Simulation summary

1. amorphous In-Ga-Zn oxide (In:Ga:Zn = 1:3:2), H on metal at interstitial H (charge -1): r2SCAN (remark: such values missed their lab check, which had only other elements; a learned potential made the glass; some sites aren't minima in HSE06; some sites include a lasting rearrangement of the glass; most sites probably have a lower form) magnitude of the ²H NQCC C_Q, 20-site average 0.062 MHz, min. absolute ²H QCC (C_Q, 20 sites) 0.035 MHz, ²H C_Q magnitude (max. of 20 sites) 0.084 MHz, 1σ variation over 20 sites in the unsigned ²H NMR quadrupolar coupling C_Q 0.015 MHz, size of the quadrupole coupling C_Q of ²H (mean over the 4 sites where it's bonded to 1 Ga) 0.074 MHz, size of the quadrupole coupling C_Q of ²H (mean over the 3 sites where it's bonded to 1 Ga and 1 Zn) 0.067 MHz
2. CHCHCH* → CHCCH* + H* on the Si-terminated (10-11) surface of hexagonal MoSi2: rev-vdW-DF2 (remark: this method missed its lab check) barrier height from the adsorbed reactant to the transition state 1.26 eV
3. hexagonal Al3Zr4 in P6/mmm, Cl substituting for Zr in an off-center position, Zr site, Wyckoff position 2d: PBEsol + defect scattering theory (remark: not checked against measurements) direction-averaged residual resistivity per atomic percent in the dilute limit 48.3 μΩ cm per at.%
4. C in Fd-3m, B on C's site: r2SCAN unpaired electron count at charge 0 1, unpaired electron count at charge -1 0.0, m_loc(B), q = 0, PAW-sphere projection 0.03 μB
5. hexagonal pentatitanium trisilicide in P63/mcm, solute W atoms, chemical potentials bounded by the elemental phases or spontaneous vacancy formation, competing compounds not considered: r2SCAN (remark: not checked against measurements) equilibrium activation energy for diffusion by the interstitial mechanism, relative to its most stable site (Ti-rich limit) 3.55 eV, equilibrium activation energy for diffusion by the interstitial mechanism, relative to its most stable site (Si-rich limit) 4.85 eV
6. amorphous ternary oxide containing indium and zinc in a mole ratio of 1 to 2, In atom (bonded to 6 O; 3.81 Å from the defect) at an O vacancy (charge 0; the missing O was bonded to 1 In and 3 Zn; nearest metals In at 1.3 Å, Zn at 1.7 Å, Zn at 2.4 Å, Zn at 2.6 Å and Zn at 3.5 Å): LAK on r2SCAN geometries (remark: such values missed their lab check, which had only other elements; a learned potential made the glass) C_Q(¹¹⁵In) -168 MHz
7. gas-phase dissociative electron attachment e⁻ + GeMe3(tBu) → GeMe2(tBu) + CH3⁻: ωB97M-V//ωB97X-D3(BJ) (remark: not checked against measurements) 0 K thermochemical limit for the reaction 3.39 eV
8. adsorbed layer of N,N'-dimethylacetamidinate (Me-amd) ligands on rhodium (111), 1.01 nm² cell, Me-amd: N,N'-dimethylacetamidinate: rev-vdW-DF2 (remark: the surface itself rearranges; at best metastable in rev-vdW-DF2; a forced packing, past saturation) φ (coverage 5.0 nm⁻²) 2.87 eV, mean atoms-in-molecules (Bader) net charge per adsorbate at 5.0 per square nanometre -0.37 e
9. cubic copper(6 5 0) in Fm-3m, unreconstructed (110) vicinal: PBEsol (remark: not checked against measurements) work function 4.49 eV [experimental value: Cu (Fm-3m): work function = 4.59 eV]
10. gas-phase ion-pair formation e⁻ + CF2=CH → CF2⁺ + CH⁻ + e⁻, parent molecule: 2,2-difluorovinyl radical: r2SCAN-D4//ωB97X-D3(BJ) (remark: not checked against measurements) 0 K thermochemical limit for the reaction 14.86 eV
11. unpassivated, adsorbate-free Si(001) surface, 2×1, reaction Si2H6(g) → Si2H5* + H* (dissociative adsorption) at the two atoms of one dimer (bare Si and bare Si), 2.36 nm² supercell: rev-vdW-DF2//r2SCAN+rVV10 (remark: not checked against measurements) pre-reaction adsorption energy, negative when bound -0.61 eV, reaction energy from separated reactants to product -2.30 eV
12. (111) surface of TiN with a full NH overlayer where the next nitrogen layer would lie, C atom (in C6H18HfN3; bonded to 3 H and N; one of 6 alike) of the adsorbed product of the step N-H* + Hf(NMe2)4 → N-Hf(NMe2)3* + HNMe2, 1.08 nm⁻² coverage: r2SCAN ΔSCF on r2SCAN+rVV10 geometries (remark: its lab check passed, but had no case like this; an idealized termination; the product may have lower forms; the hole is probably overscreened in this small cell) carbon 1s electron binding energy below the Fermi level after calibration against a single experimental peak 285.87 eV
13. gas-phase abstraction Ru(CH2CHCHCH2)(PhEt) + H → Ru(cyclo[C(CH2CH2)CHCHCHCHCH])(CH2CHCHCH2) + H2, PhEt: ethylbenzene: ωB97X-D3(BJ) ΔS of reaction at 1 bar and 298 K 21.0 J/(mol K), ΔZPE_rxn -12.7 kJ mol⁻¹
14. V_O in a-In-Ga-Zn-O (In:Ga:Zn = 1:2:1), number of atoms: 171, sample index: 4, Fermi level: CBM, reference: ½O2: HSE06 (relaxed in HSE06) (remark: a learned potential made the glass; not checked against measurements) E_form (q = +2, most stable site) 2.11 eV, E_form (q = 0, most stable site) 2.66 eV
15. Mo in Im-3m, solute Si on the (110) surface, unreconstructed, with the step along [1-11], on the vicinal (5 4 -1) surface with terraces 11.5 Å wide, one Si per 8.1 Å of step, with Si attached to the step as an adatom: PBEsol height h above the ideal (unrelaxed) step edge -0.32 Å, Δx from the unrelaxed step edge (+x towards the lower terrace) 2.37 Å, d_min(Si-Mo) 2.49 Å
16. tetragonal (P42/nmc) ZrO2 with Lu on 6.25% of the cation sites and compensating vacancies on 1.56% of the O sites, clamped to the polar phase's (111) plane at +2% biaxial strain, in its own lowest orientation, one quasi-random Zr30Lu2O63 cell: LDA (remark: the same calculation in r2SCAN+rVV10 missed its lab check) average low-frequency dielectric constant at constant strain 43.2, static ε^S33 in the film frame, fourfold axis at ~55° to the film normal 27.2, smallest principal value of εr^S (static) 20.9, intermediate principal value of the clamped static dielectric tensor 34.6, maximum principal static dielectric constant, strain-clamped 74.1
17. the gas-phase ion-pair formation e⁻ + RhCp(cod) → Rh(cod)⁺ + Cp⁻ + e⁻, cod: 1,5-cyclooctadiene: ωB97M-V//ωB97X-D3(BJ) (remark: not checked against measurements) 0 K thermochemical limit for the reaction 8.10 eV
18. elementary step CH3CH2CH2CH2* + * → CH3CH2CH2CH* + H* on Co(0001): r2SCAN+rVV10//rev-vdW-DF2 (remark: the same calculation in rev-vdW-DF2 missed its lab check) barrier height from the adsorbed reactant to the transition state 0.78 eV
19. second intermediate in the aqueous cleavage of the Si-N bond of Si(NH2)3-NHCH3 (a cluster model of SiCN) by HF with H3O⁺, 3 further explicit waters, etchant at 1 mol/L, its parts already together, associative path; at this point: adduct: B3LYP-D4/C-PCM Si–N_LG distance (LG: leaving group) 1.960 Å, Si–O distance to the incoming group 1.687 Å, angle between the newly bound group and the leaving group at the reaction center 88 °
20. gaseous InMe2I, name: iododimethylindium: ωB97X-D3(BJ) In–C distance (center to ligand) 2.131 Å, indium–iodine distance 2.655 Å, bond angle ∠(C–In–C) 136 °, bond angle ∠(C–In–I) 112 °
21. SiO2(101) (α-cristobalite, 4.9 single silanols/nm²), band of the Si-H stretch of SiH2 bonded to two O (2 modes per cell) at the reacting site after the step O-SiH2I* + H2O → O-SiH2(OH)* + HI (earlier: SiH2I2 binds at O-H and loses I as HI), 1.6 nm² surface cell: PBEsol (remark: not checked against measurements; the product may have lower forms; rough, from few k-points) in-plane infrared intensity Ix + Iy per cell 160 km/mol
22. the reaction N2O* → NO* + N* on Ni(111): harmonic transition-state theory on rev-vdW-DF2 (remark: this method missed its lab check on barriers) log10 kf(200 °C) in s⁻¹ 9.8, log10 kf(300 °C) in s⁻¹ 10.4, log10 kf(400 °C) in s⁻¹ 10.9, log10 of the backward rate constant in site⁻¹ s⁻¹ at 300 °C and unit coverages -3.8, log10 of the reactive uptake coefficient per gas-surface collision at T = 300 °C -0.9
23. a-InGaZnO4, Ga atom (bonded to 5 O; to 4 O without the defect; 3.90 Å from the defect) at interstitial H (charge -1; as H on metal; nearest metals Ga at 1.7 Å, Zn at 1.8 Å, Ga at 2.9 Å, Zn at 2.9 Å and Ga at 3.2 Å): LAK on r2SCAN geometries (remark: such values missed their lab check; a learned potential made the glass; usually not the lowest form at this charge) C_Q (e²qQ/h) of ⁷¹Ga 27.1 MHz
24. B–O bond cleavage in BF2-OSi(OH)3 (a borosilicate glass cluster model) by HF2⁻ in aqueous solution, 3 extra explicit H2O, [etchant] = 1 M, associative pathway: ωB97M-V/SMD//B3LYP-D4 (remark: this method missed its lab check) electronic energy ΔE of the addition intermediate referenced to the free reactants -146.8 kJ mol⁻¹, product complex (PC) electronic energy relative to infinitely separated reactants -156.6 kJ mol⁻¹